near-interfacial C_i defect in the SiO₂-on-4H-SiC(11̄00) structure, 1.1 Å into the amorphous SiO2 from interface 1, bonded to 1 C + 1 O at charge +2, bonded to 1 O + 2 Si at charge -2 by r2SCAN (remark: one site in one model; the same calculation in HSE06 missed its lab check) => Fermi level above the 4H-SiC VBM at which charge states +1 and 0 have equal formation energy 1.07 eV